Computed values

| formula | space group | system | theory | result |
|---|---|---|---|---|
| orthorhombic tungsten ditelluride | - | - | r²SCAN+D3(BJ) | atomic volume 26.1 Å³ per atom |
| MnLi₂O₂F | Cc | (010) facet, 8.7 Å slab | PBEsol | maximum atom-resolved spin moment 2.971 Bohr magnetons |
| Co₃Pd₅FeNi₃ | P31m | - | PET-OMat-S (machine-learned potential) | formation energy from the elements 0.05 eV atom⁻¹ |
| Mg₆SbAs₃ | R-3m | - | r2SCAN | formation energy from the elements -0.56 eV atom⁻¹ |